First-principles data

(11-20) Ba2NiCu surface in R3m, no. 160, 4.3 Å thick layer / SOGGA / density of states within about 0.2 eV of the Fermi level 0.970 states/eV per atom
YNi2Zn4, (100) film, about 10 Å thick (on the ordered crystal's own axes), with Mg for the outermost Zn / mBEEF / density of states within about 0.2 eV of the Fermi level 0.653 states/eV per atom
(110) Sc4FeGa3 surface in P4/mmm, no. 123, 9.1 Å thick layer / r2SCAN+rVV10 / density of states within about 0.2 eV of the Fermi level 0.609 states/eV per atom / spin polarisation near the Fermi level 3.60 % / largest spin moment on one atom 2.870 μB
CoCu2Al, thin (11-20)-oriented layer, approx. thickness 8 Å, Sn instead of the outermost Al / r2SCAN / density of states within about 0.2 eV of the Fermi level 0.458 states/eV per atom / spin polarisation near the Fermi level -30.50 % / largest spin moment on one atom 1.807 μB